Simulation summary

Within HSE06 hybrid DFT, B₂BaS₆Si in P1 (remark: doubtful: it includes the strain energy of another functional's geometry) is found to have a formation energy per atom of -0.99 eV/atom.
CsTl2NbSe4 in I-42m was studied in AM05, where its formation energy per atom equals -0.72 eV/atom.
Lu₂O₆TiZn in R3̄ was studied in MS-B86bl, where its formation energy per atom equals -2.78 eV/atom.
Cd₄Se₃Te in Pmmm was studied in r2SCAN meta-GGA, where its formation energy per atom equals -0.58 eV/atom.
Within MACE-MPA-0 (machine-learned potential), Pd₃Zn in P6̄m2 is found to have a formation energy per atom of -0.25 eV/atom.
Cs₂H₄Pb in I4/mmm was studied in HSE06 hybrid DFT, where its formation energy per atom equals 0.02 eV/atom.
AlCuZr in P6̄m2 was studied in DFT (PBEsol), where its formation energy per atom equals -0.40 eV/atom.
HgMg₃SeTe₃ in P3m1 was studied in DFT (PBEsol), where its formation energy per atom equals -0.73 eV/atom.
AuCa₂Cu in Amm2 was studied in r2SCAN meta-GGA, where its formation energy per atom equals -0.50 eV/atom.
MgTl2SiSe4 in I-42m was studied in PET-OMat-S (machine-learned potential), where its formation energy per atom equals -0.67 eV/atom.
Within r2SCAN meta-GGA, O₆ScSr₂Ta in P4/mmm is found to have a formation energy per atom of -3.46 eV/atom.
Within PET-OMat-S (machine-learned potential), Ir₂Si in Fm3̄m is found to have a formation energy per atom of -0.46 eV/atom.